Simulation summary

1. La4AsTe3 (Cmmm): r²SCAN+rVV10 formation enthalpy -1.9 eV atom⁻¹
2. Sc5TiN6 (C2/m): DFT-r2SCAN formation enthalpy -2.1 eV atom⁻¹